DFT-LDA run on anatase TiO2:Be,W (1 Be and 1 W at Ti sites, 8-formula-unit cell), energetically preferred among sampled configurations, mechanically free, P1 structure, axes a ≤ b of the anatase parent cell (remark: not checked against measurements) finished: unit cell parameter a = 3.729 Å, lattice parameter b = 3.748 Å, lattice parameter c = 9.484 Å, formula-unit volume = 33.14 Å³, maximum lattice angle deviation from 90° = 0.3 °
r2SCAN+rVV10 run on surface obtained from bare rutile TiO2(110) by removing 5.2 O per nm² and incorporating 2 Cl for every O lost, reaction O(surface) + 2 HCl(g) → 2 Cl(surface) + H2O(g), in-plane supercell area: 1.15 nm2 (remark: not checked against measurements; a rebuilt layer, which a real surface needn't reach; sensitive to the slab's thickness) finished: coverage-averaged reaction energy, 0 → this coverage = -0.64 eV, ΔE_r averaged over the coverage interval starting at 3.5 nm⁻² and ending at this coverage = 0.01 eV
r2SCAN-D4//ωB97X-D3(BJ) run on gas-phase reaction Si(CH3)3(OCH3) + cyclo[NHSiH2NHSiH2] → Si(CH3)3(NHSiH2NHSiH2OCH3), second reactant: a molecular model of a silazane ring of two Si; surface modeled: silicon nitride (remark: not checked against measurements; a structure keeps a stray imaginary mode) finished: enthalpy change from reactants to products at 298 K = -106.5 kJ mol⁻¹
r2SCAN ΔSCF on r2SCAN+rVV10 geometries run on hydroxylated m-HfO2(-111) with terminal and bridging OH coverages of 2.3 and 2.3 nm⁻², C atom (in C9H24HfN3; bonded to 3 H and N; one of 3 alike) of the adsorbed product of the step O-H* + Hf(NEtMe)4 → O-Hf(NEtMe)3* + HNEtMe, surface concentration Γ = 0.76 nm⁻² (remark: not checked against measurements; the product may have lower forms) finished: C 1s BE shift with respect to C attached to 3 H and one N in gas-phase tetrakis(ethylmethylamino)hafnium = -0.06 eV, carbon 1s chemical shift (initial-state part only) vs. C bonded to 3 H and N in gas-phase tetrakis(ethylmethylamino)hafnium = 0.67 eV, C 1s final-state shift vs. C bonded to 3 H and N in TEMAHf vapor = -0.73 eV
scalar-relativistic Hartree-Fock run on free pair of neutral sulfur and bismuth atoms, lowest-lying state found, measured from the free-atom dissociation limit (remark: not checked against measurements) finished: energy relative to the separated atoms at R = 0.3 Å = 7824.2 eV, energy relative to the separated atoms at R = 0.35 Å = 5299.3 eV, energy relative to the separated atoms at R = 0.4 Å = 3699.9 eV, energy relative to the separated atoms at R = 0.45 Å = 2642.7 eV, energy relative to the separated atoms at R = 0.5 Å = 1936.1 eV, energy relative to the separated atoms at R = 0.6 Å = 1111.9 eV
PBEsol Born charges run on amorphous SiO2 with 4.1 OH per nm², cell's unreacted O-H bonds (3, held in place) around the step O-H* + Si(nPr)(OMe)3 → O-Si(nPr)(OMe)2* + MeOH, 1.5 nm² cell (remark: not checked against measurements; one small patch, and a learned potential made the glass; the product may have lower forms; rough, from few k-points) finished: integrated molar absorption coefficient summed over their IR stretching bands (after the step, field normal to the surface) = 26 km/mol
r2SCAN+rVV10 run on adsorbed MoO2Cl2 on a bare β-Mo2N (001) surface, molecular adsorbate, areal density 0.69 nm⁻² (remark: the surface is metastable, as it has a lower form) finished: nearest adsorbate Mo–surface Mo bond distance = 2.87 Å, shortest interfacial Cl-Mo bond, adsorbate Cl to substrate Mo = 2.47 Å, shortest interfacial O-Mo bond, adsorbate O to substrate Mo = 1.97 Å, largest change in d(Mo–Cl) from the free to the adsorbed molecule = 0.272 Å, largest change in d(Mo–O) from the free to the adsorbed molecule = 0.166 Å
PBEsol on r2SCAN geometries run on the intrinsic stacking fault on (111) in a random diamond-cubic Si0.333Ge0.667 alloy, without segregation (remark: the same calculation in r2SCAN missed its lab check) finished: areal fault energy = 53.0 mJ/m²
binary-encounter-Bethe (BEB) theory on Hartree-Fock orbitals with an ωB97M-V threshold run on gaseous TiCp2Me2, name: bis(cyclopentadienyl)dimethyltitanium (remark: not checked against measurements; Hartree-Fock's electronic state may differ from DFT's) finished: Maxwell-averaged electron ionisation rate coefficient ⟨σv⟩ at T_e = 2 eV = 1.1e-15 m³/s, Maxwell-averaged electron ionisation rate coefficient ⟨σv⟩ at T_e = 3 eV = 7.8e-15 m³/s, Maxwell-averaged electron ionisation rate coefficient ⟨σv⟩ at T_e = 5 eV = 4.5e-14 m³/s, Maxwell-averaged electron ionisation rate coefficient ⟨σv⟩ at T_e = 10 eV = 2.2e-13 m³/s
rev-vdW-DF2 run on Si(CH3)(OC(CF3)(CHC(CF3)(O)))* on Ir(111) finished: Bader net charge Q_ads = 0.03 e, ΔΦ_ads at an area of 1.61 nm² per adsorbate = 0.04 eV, wavenumber of the stiffest harmonic adsorbate mode = 3029 cm⁻¹
GGA-PBEsol run on hexagonal ruthenium (P6_3/mmc), N adatom on the (0001) surface, unreconstructed vicinal (01-19) surface, close-packed A-type step (square microfacet), alternating A and B steps, average terrace width 10.5 Å, one N per 8.1 Å of step length, N in an fcc hollow site at the step, bound to 1 step-edge and 2 terrace Ru atoms finished: height h above the ideal (unrelaxed) step edge = 1.24 Å, lateral distance from the unrelaxed step edge (positive towards the lower terrace) = -1.59 Å, shortest N-Ru interatomic distance = 1.94 Å
LAK on r2SCAN geometries run on amorphous InGaZnO4 quenched at 270 K/ps, Zn atom (bonded to 3 O; to 4 O without the defect; 2.72 Å from the defect) at interstitial H (charge -1; as a hydroxyl; nearest metals Ga at 2.4 Å, In at 2.5 Å, Zn at 2.6 Å, In at 2.7 Å and Zn at 2.7 Å) (remark: such values missed their lab check; a learned potential made the glass; it may ionize in a larger cell; metals trap two of the electrons, and in HSE06 such forms are almost never as stable as charge +1; includes a lasting rearrangement of the glass) finished: C_Q (e²qQ/h) of ⁶⁷Zn = -18.5 MHz